First-principles data

amorphous In-Ga-Zn oxide (In:Ga:Zn = 4:1:1), O atom (neighbours Ga at 1.85 Å (which has 4 O), Zn at 2.00 Å (5 O), In at 2.24 Å (5 O); 2.35 Å from the defect) at an O vacancy with one H 4.0 Å away (charge 0; as H on metal; the missing O was bonded to 3 In and 1 Ga; the metals nearest to the vacant site are In at 1.8 Å, In at 1.9 Å, In at 2.5 Å, In at 3.3 Å and In at 3.4 Å)
functional: LAK on r2SCAN geometries
remark: a learned potential made the glass; it may ionize in a larger cell; this form is never the stable one in HSE06
l = 0 component of the spin population in the atom's PAW augmentation sphere: 0.007 electrons
on-site p spin magnetisation within the PAW radius: 0.062 electrons

cubic In2O3, oxygen–hafnium defect pair (O_{i}–Hf_{In}), charge 0, spin 1/2, on the In site with 6 O at a mean 2.19 Å, about C1 symmetry, nucleus: O with 1 Hf at 2.07 Å, 1 O at 2.09 Å and 2 In at 2.09 to 2.19 Å, 2.09 Å from the atom with the most spin
functional: HSE
remark: this charge is never the stable one
¹⁷O isotropic hyperfine coupling constant: -78.1 MHz
anisotropic ¹⁷O hyperfine coupling constant b (A∥ = a + 2b): -64.6 MHz
C_Q(¹⁷O): -3.83 MHz
nuclear quadrupole coupling asymmetry η: 0.19
Voronoi spin population of the atom: 0.389 electrons
local s-channel spin population (PAW-sphere projection): 0.012 electrons

GaN, vacancy–cadmium defect pair (V_{Ga}–Cd_{Ga}), total magnetization (μB): 2 for q = +2, 1 for q = +1
functional: HISS
remark: the same atoms are lower as another defect; this method missed its lab check
ε(+1/+2) − E_v: 0.99 eV
E_c − ε(+1/+2): 3.07 eV

cubic diamond (C), argon interstitial (Ar_{i}), neutral, defect concentration 1 × 10²⁰ cm⁻³
functional: PBEsol (partly with r2SCAN force constants) + T-matrix and Boltzmann transport
remark: the same calculation in r2SCAN missed its lab check; from a small supercell, whose images affect the defect strongly
relative decrease in lattice thermal conductivity κ_L at 300 K: 74 %
increase in thermal resistivity at 300 K: 1.2 m K/kW